Simulation summary

Q: What does HSE06 hybrid DFT give for Ag2 Hg1 S1 Sn1 Te3 in Cm?
A: The theoretical electronic band gap is 0.55 eV.